HSE06 hybrid DFT predicts that Au on W's site in 2H-WS2 (space group P63/mmc) has a minimum Au–S interatomic distance in charge state 0 of 2.34 angstrom, a distance of the Au atom from the lattice site, charge 0 of 0.51 angstrom, a minimum Au–S interatomic distance in charge state -1 of 2.37 angstrom, a distance of the Au atom from the lattice site, charge -1 of 0.62 angstrom, a minimum Au–S interatomic distance in charge state -2 of 2.33 angstrom and a distance of the Au atom from the lattice site, charge -2 of 0.51 angstrom.
r²SCAN+rVV10 gives the Au interstitial (Au_i) in 2H-MoS2 (remark: this charge state isn't settled) a minimum Au–S interatomic distance in charge state -1 of 2.52 angstrom.